Computed values

MnCoGe(11-20) [#194], 6.0 Å thick by GGA-PBEsol (remark: doubtful) => degree of spin polarisation around EF -23.42 %
HfVN2 [#187], neutral missing vanadium atom, 32-atom simulation cell by r²SCAN => degree of spin polarisation around EF 27.72 %
L12 Ni3Fe(111), 6.0 Å thick by WC (remark: doubtful) => degree of spin polarisation around EF -52.53 %
TiNbO4 [#119], zirconium replacing titanium, sublattice concentration 1/5 by AM05 (remark: doubtful: the smearing may have much effect on the result) => degree of spin polarisation around EF 28.83 %, total spin magnetic moment of the cell 1.94 μ_B, maximum atom-resolved spin moment 0.322 μ_B
NiFe [P-6m2], (11-20) surface, 6.2 Å film by GGA-PBEsol (remark: doubtful) => degree of spin polarisation around EF -69.67 %
PdNi2 [#164] by GGA-PBEsol => degree of spin polarisation around EF -62.07 %, maximum atom-resolved spin moment 0.718 μ_B
fcc Ni by GGA-PBE (remark: doubtful: the average over energy may be far from the value at the Fermi level itself, and can even change the other way) => degree of spin polarisation around EF -68.95 %
VRu2Fe [Fm-3m], Ta substituting for V, 1 in 8 by GGA-PBEsol (remark: doubtful: the average over energy may be far from the value at the Fermi level itself, and can even change the other way) => degree of spin polarisation around EF -16.96 %